Crystal; Space group; Theory; Calculated least direct gap [eV]
orthorhombic O₃PbPo; Pna2₁; HSE06; 3.31